DFT results

Formula, Symmetry, Case, Theory, Remark, Result
β-gallium oxide, -, "P_O center, O sublattice position coordinated by 3 Ga atoms, mean separation 1.91 Å, total spin magnetization 1 μB (charge state 0), 0 μB (charge state -1)", r2SCAN meta-GGA, one charge is never the lowest (negative U); the host also self-traps holes; such values missed their lab check, full width at half maximum of the emission band at 0 K for hole capture at charge -1 0.46 eV
silicon, -, "(Ni_i–Ga_Si) defect complex, net spin moment: 1 μB for charge 0, 0 μB for charge -1", HSE06 hybrid DFT, such values missed their lab check, 0 K emission peak width (FWHM) for capture of a CBM electron by the 0 charge state 0.09 eV; full width at half maximum of the emission band at 0 K for hole capture at charge -1 0.09 eV
c-indium oxide, -, "Se_O center, total magnetization (μB): 1 for q = +3, 0 for q = +2, metastable minimum for q = +3", HISS, it has rearranged away from the named sites; one charge is never the lowest (negative U); such values missed their lab check, 0 K emission peak width (FWHM) for capture of a CBM electron by the +3 charge state 0.45 eV
zinc-blende SiGe, -, "(V_Ge–V_Ge) defect complex, chemically ordered alloy, total spin moment of 1 μ_B in the -1 charge state and 0 μ_B in the -2 charge state", HSE06 hybrid DFT, the same atoms are lower as another defect; such values missed their lab check, 0 K emission peak width (FWHM) for capture of a CBM electron by the -1 charge state 0.15 eV; full width at half maximum of the emission band at 0 K for hole capture at charge -2 0.06 eV
3C-silicon carbide, -, "Cr_Si center, net spin moment: 1 μB for charge +1, 2 μB for charge 0", r2SCAN meta-GGA, such values missed their lab check, 0 K emission peak width (FWHM) for capture of a CBM electron by the +1 charge state 0.40 eV
sinoite (disilicon dinitride oxide), -, "F_O center, total magnetization (μB): 1 for q = 0, 0 for q = -1, metastable minimum for q = -1", HSE06 hybrid DFT, one charge is never the lowest (negative U); such values missed their lab check, full width at half maximum of the emission band at 0 K for hole capture at charge -1 0.64 eV
hexagonal lanthanum oxide, -, "C_La center, total magnetization (μB): 3 for q = +4, 2 for q = +3, metastable minimum for q = +3", HISS, it has rearranged away from the named sites; the same atoms are lower as another defect; the spin is unsure; such values missed their lab check, 0 K emission peak width (FWHM) for capture of a CBM electron by the +4 charge state 0.48 eV
HZO, Pc, "Sb_Hf center, net spin moment: 1 μB for charge 0, 0 μB for charge -1", DD-r²SCAN, one charge is never the lowest (negative U); the host also self-traps holes; such values missed their lab check, full width at half maximum of the emission band at 0 K for hole capture at charge -1 0.55 eV
indium phosphide, -, "Sb_In center, net spin moment: 1 μB for charge +1, 0 μB for charge 0", HISS, such values missed their lab check, full width at half maximum of the emission band at 0 K for hole capture at charge 0 0.16 eV
wurtzite ZnO, P63mc, "P on O's site, net spin 1 μB at charge +2 and 0 μB at charge +1", DD-r²SCAN, one charge is never the lowest (negative U); such values missed their lab check, 0 K emission peak width (FWHM) for capture of a CBM electron by the +2 charge state 0.36 eV; full width at half maximum of the emission band at 0 K for hole capture at charge +1 0.35 eV
baddeleyite-type hafnium oxide, -, "(La_Hf–C_O) defect complex, O sublattice position coordinated by 3 Hf atoms, mean separation 2.08 Å, total spin magnetization 0 μB (charge state +3), 1 μB (charge state +2)", HSE06 hybrid DFT, it has rearranged away from the named sites; the host also self-traps holes; such values missed their lab check, full width at half maximum of the emission band at 0 K for hole capture at charge +2 0.63 eV
alpha-alumina, R-3c, "(H_i–Ga_Al) defect complex, total magnetization (μB): 1 for q = -2, 0 for q = -3, metastable minimum for q = -3", HSE06 hybrid DFT, the pair isn't bound at some charges; such values missed their lab check, full width at half maximum of the emission band at 0 K for hole capture at charge -3 0.76 eV
germanium, -, "(N_Ge–B_Ge) defect complex, net spin moment: 0 μB for charge 0, 1 μB for charge -1", DD-r²SCAN, the pair isn't bound at some charges; such values missed their lab check, 0 K emission peak width (FWHM) for capture of a CBM electron by the 0 charge state 0.07 eV; full width at half maximum of the emission band at 0 K for hole capture at charge -1 0.10 eV
aluminum arsenide, -, "V_Al center, net spin moment: 1 μB for charge -2, 0 μB for charge -3", DD-r²SCAN, such values missed their lab check, 0 K emission peak width (FWHM) for capture of a CBM electron by the -2 charge state 0.20 eV; full width at half maximum of the emission band at 0 K for hole capture at charge -3 0.15 eV
anatase titanium dioxide, I4_1/amd, "Mg_Ti center, net spin moment: 1 μB for charge +1, 0 μB for charge 0", HISS, the same atoms are lower as another defect; such values missed their lab check, 0 K emission peak width (FWHM) for capture of a CBM electron by the +1 charge state 0.66 eV
cubic yttrium oxide, Ia-3, "Ni_Y center, on Y bonded to 6 O at 2.28 Å on average, magnetization 2 μB per cell at charge -1 and 1 μB per cell at charge -2, not the lowest-energy form at charge -2", DD-r²SCAN, one vibration describes it poorly; the host also self-traps holes; such values missed their lab check, full width at half maximum of the emission band at 0 K for hole capture at charge -2 0.47 eV
monoclinic zirconia, -, "N_i center, total magnetization (μB): 1 for q = 0, 0 for q = -1, metastable minimum for q = 0", HSE06 hybrid DFT, one charge is never the lowest (negative U); the host also self-traps holes; such values missed their lab check, full width at half maximum of the emission band at 0 K for hole capture at charge -1 0.57 eV
gallium phosphide, -, "Rh_Ga center, total magnetization (μB): 2 for q = 0, 3 for q = -1, metastable minimum for q = 0", DD-r²SCAN, such values missed their lab check, 0 K emission peak width (FWHM) for capture of a CBM electron by the 0 charge state 0.15 eV; full width at half maximum of the emission band at 0 K for hole capture at charge -1 0.14 eV
hexagonal boron nitride, -, "N_B center, net spin moment: 1 μB for charge +1, 0 μB for charge 0", DD-r²SCAN, such values missed their lab check, full width at half maximum of the emission band at 0 K for hole capture at charge 0 0.68 eV
zinc-blende GaAs, F-43m, "N on As's site next to a vacancy of As, net spin 0 μB at charge +3 and 1 μB at charge +2", DD-r²SCAN, one charge is never the lowest (negative U); such values missed their lab check, 0 K emission peak width (FWHM) for capture of a CBM electron by the +3 charge state 0.12 eV
rutile germanium dioxide, P4_2/mnm, "Au_Ge center, net spin moment: 1 μB for charge 0, 2 μB for charge -1", HSE06 hybrid DFT, such values missed their lab check, full width at half maximum of the emission band at 0 K for hole capture at charge -1 0.65 eV
gallium nitride, -, "(Ga_i–P_N) defect complex, total magnetization (μB): 0 for q = +3, 1 for q = +2, metastable minimum for q = +3", r2SCAN meta-GGA, one charge is never the lowest (negative U); such values missed their lab check, 0 K emission peak width (FWHM) for capture of a CBM electron by the +3 charge state 0.32 eV; full width at half maximum of the emission band at 0 K for hole capture at charge +2 0.35 eV
tetragonal SrTiO3, I4/mcm, "Os on Ti's site, net spin 2 μB at charge +2 and 3 μB at charge +1", r2SCAN meta-GGA, depends on the cell's size; may include a distortion of the host itself; such values missed their lab check, 0 K emission peak width (FWHM) for capture of a CBM electron by the +2 charge state 0.52 eV
IGZO, P2/m, "(W_In–Sn_Ga) defect complex, cation-ordered structure, In site coordinated by 6 O, average distance 2.19 Å, total magnetic moment 1 μB for q = +3 and 2 μB for q = +2", DD-r²SCAN, the same atoms are lower as another defect; the pair isn't bound at some charges; such values missed their lab check, full width at half maximum of the emission band at 0 K for hole capture at charge +2 0.46 eV
ZnTe, F-43m, "Fe on Zn's site, net spin 4 μB at charge 0 and 3 μB at charge -1", HSE06 hybrid DFT, such values missed their lab check, 0 K emission peak width (FWHM) for capture of a CBM electron by the 0 charge state 0.12 eV; full width at half maximum of the emission band at 0 K for hole capture at charge -1 0.12 eV
rutile tin dioxide, -, "Sc_Sn center, net spin moment: 1 μB for charge 0, 0 μB for charge -1", r2SCAN meta-GGA, depends on the cell's size; such values missed their lab check, 0 K emission peak width (FWHM) for capture of a CBM electron by the 0 charge state 0.36 eV
alpha-quartz silica, -, "(Li_i–C_O) defect complex, total magnetization (μB): 2 for q = +1, 1 for q = 0, metastable minimum for q = +1", DD-r²SCAN, the pair isn't bound at some charges; such values missed their lab check, 0 K emission peak width (FWHM) for capture of a CBM electron by the +1 charge state 0.76 eV; full width at half maximum of the emission band at 0 K for hole capture at charge 0 0.75 eV